{"formula": "KYIn2Cl6", "sg": "R3", "xc": "DD-r2SCANH", "theoretical largest energy gap near the Fermi level [eV]": 5.737, "theoretical energy gap between occupied and unoccupied states [eV]": 5.737}
{"formula": "Co12HfTiSi8", "sg": "P-6m2", "xc": "r2SCAN+rVV10", "heat of formation [eV/atom]": -0.50}
{"formula": "LaYAuSi3", "sg": "Fmmm", "case": "neutral Y-site vacancy (V_Y), supercell of 24 atoms", "xc": "HSE06 hybrid DFT", "density of states within about 0.4 eV of the Fermi energy [states/eV per atom]": 0.309}
{"formula": "ScZrRu2", "sg": "Fm-3m", "case": "neutral Zr-site vacancy (V_Zr), supercell of 32 atoms", "xc": "GGA-PBEsol", "density of states within about 0.4 eV of the Fermi energy [states/eV per atom]": 0.700}
{"formula": "GeSi2N4", "sg": "P21/m", "case": "In substituting for Si (site 1 of 2), 1 in 8", "xc": "r2SCAN meta-GGA", "net spin magnetic moment per cell [μ_B]": 0.999, "maximum atom-resolved spin moment [μ_B]": 0.201}
{"formula": "Ca4CuAg3Te4F4", "sg": "I-42m", "xc": "HSE06 hybrid DFT", "theoretical VBM–CBM gap [eV]": 2.29}
{"formula": "PtPd4Ag3Au", "sg": "Imm2", "xc": "GGA-PBEsol", "density of states within about 0.4 eV of the Fermi energy [states/eV per atom]": 0.737, "ΔH_mix relative to PtPd4Ag4 (I4/mmm) and PtPd4Au4 (I4/mmm) [meV atom⁻¹]": -6.966}
{"formula": "Ti4Nb4Mo7Pb", "sg": "Immm", "case": "closely spaced dopants", "xc": "HSE06 hybrid DFT", "remark": "doubtful: it includes the strain energy of another functional's geometry", "pair association energy (negative favors association) [eV]": 0.021}
{"formula": "ScHCl", "sg": "R-3m", "xc": "optB88-vdW", "density of states within about 0.4 eV of the Fermi energy [states/eV per atom]": 0.267}
{"formula": "GeTe", "case": "Br substituting for Te (2-fold site) in a sheet, 1 in 16", "xc": "r2SCAN meta-GGA", "remark": "doubtful: it includes the strain energy of another functional's geometry", "substitution energy [eV]": 0.01}
{"formula": "Ca3IrSn3", "sg": "C2/m", "xc": "GGA-PBEsol", "heat of formation [eV/atom]": -0.66}
{"formula": "HfTiZn2", "sg": "P4/mmm", "case": "Sc replacing Ti (Sc_Ti), 1 in every 8 substituted", "xc": "PET-OMat-S (machine-learned potential)", "substitution energy [eV]": -0.23}